First-principles data

amorphous Ga-Zn oxide (Ga:Zn = 1:1), O atom (bonded to 1 Ga and 3 Zn at 1.84 to 2.20 Å), defect-free, quenched sample 8; r²SCAN with semicore states (remark: such values missed their lab check; a learned potential made the glass; the sign means little, as η is near 1); C_Q (e²qQ/h) of ¹⁷O -3.36 MHz
BN (F-43m), vacancy of B next to interstitial H, charge 0, spin 1, about C3v symmetry, nucleus: N with 1 H at 1.02 Å and 3 B at 1.55 Å, 2.76 Å from the atom with the most spin; DD-PBE0 on HSE06 geometries; isotropic part of the nitrogen-14 hyperfine tensor -3.18 MHz; ¹⁴N anisotropic hyperfine constant b (A∥ = a + 2b) -0.27 MHz; ¹⁴N quadrupole coupling constant e²qQ/h 0.20 MHz; N↑ − N↓ in the atom's Voronoi cell 0.000 electrons
S vacancy in the near-interface region of amorphous HfO2 on a single WS2 layer, 1.5 Å into the monolayer WS2 from interface 2, total charge +1, reaction: H in the S vacancy → the vacancy + H on a nearby anion; r²SCAN+rVV10 (remark: one path at one site in one model; not checked against measurements); Ea (forward) 1.86 eV
a single Co adatom at a B step (with a triangular microfacet) of Al(111); RPBE (remark: the same calculation in r2SCAN+rVV10 missed its lab check on barriers; the adatom is metastable, as it's lower once it enters or rearranges the surface; it may sink or react before it hops); upper-terrace surface diffusion activation energy, hop mechanism 0.177 eV; step-descent barrier by hopping, from the upper step edge 0.362 eV; Ehrlich–Schwoebel barrier for hopping (step-descent saddle energy minus terrace saddle energy) 0.351 eV; step-descent barrier by exchange, from the upper step edge 0.011 eV; Ehrlich–Schwoebel barrier for exchange (step-descent saddle energy minus terrace saddle energy) 0.000 eV
CNb (#225), Ag impurity, Δμi ≤ 0 and vacancy E_f ≥ 0 as the only bounds on the rich limits, no limits from other compounds; DFT (r2SCAN) (remark: this method missed its lab check; this route is in doubt); activation energy for Nb-vacancy-mediated diffusion at equilibrium under Nb-rich conditions, referenced to the most stable site 6.55 eV; Q (V_C mechanism, equilibrium, Nb-rich, from the most stable site) 3.40 eV; Q (V_Nb mechanism, equilibrium, C-rich, from the most stable site) 6.49 eV; activation energy for C-vacancy-mediated diffusion at equilibrium under C-rich conditions, referenced to the most stable site 3.58 eV
Ir(111) with one fcc-bound O atom per four top-layer Ir atoms (2×2 periodicity), surface Ir atom (bonded to O and 9 Ir, and to Br of the adsorbate; 1.1 Å below the adsorbate-free surface's top heavy atom) beside intact adsorbed SiBr4, adsorbed at a surface density of 0.98 × 10¹⁴ per cm²; r²SCAN on r²SCAN+rVV10 geometries (remark: at best metastable, as a reacted form is lower); Ir Bader charge (ground state) 0.30 e; QTAIM charge of Ir in the presence of the core hole, including the hole's charge 0.13 e
α-quartz SiO2(10-10) with a vicinal silanol density of 7.6 nm⁻², band of the antisymmetric Si-C stretch of CH3 bonded to Si (mixed with the rock of CH3 bonded to Si; one mode per cell) at the reacting site after the step O-H* + SiMe3(NMe2) → O-SiMe3* + HNMe2, simulation cell of 1.3 nm²; DFT (PBEsol) (remark: such values missed their lab check in r2SCAN+rVV10; the product may have lower forms; less sure, as it couples to atoms that were held); harmonic wavenumber 674 cm-1
bare Ag(111), ordered monolayer of the alcohol C10H5F17O (R-OH → RO* + ½ H2, R = 1H,1H,2H,2H-perfluorodecyl), 2.32 molecules per nm², 1 per cell; rev-vdW-DF2; number of gauche defects in the tails 0 per cell; average number of bonds formed with the substrate 3 per molecule; bond length ⟨r(O_mol–Ag_surf)⟩ 2.31 Å